Computed values

We ran r2SCAN on Zn2Al2O5 (space group P-4m2) and found that its average volume per atom is 10.2 Å³/atom. When CuAg2PO4 (space group #15) is calculated with r2SCAN+rVV10, the average volume per atom is 12.9 Å³/atom. We ran r2SCAN+rVV10 on HgAuBr3 (space group Cm) and found that its average volume per atom is 29.4 Å³/atom. We ran r2SCAN on Cu5Pd2Ni (space group #139) and found that its average volume per atom is 12.2 Å³/atom.